At the optB88-vdW//rev-vdW-DF2 level, Ta(NH$_2$)(HF)F$_2$ adsorbed on the N termination of epsilon-TaN(10-11) (remark: the same calculation in rev-vdW-DF2 missed its lab check; some starts fell apart, so it may be short-lived) shows a formation energy (against Ta(s), HF(g), NH3(g) and H2(g)) of -5.68 eV.
According to optB88-vdW//rev-vdW-DF2, SiSiSi adsorbed on the Mo (321) facet (remark: the same calculation in rev-vdW-DF2 missed its lab check; an adsorbate's atoms are at most weakly bonded to each other) has a formation energy (against SiH4(g) and H2(g)) of -4.58 eV.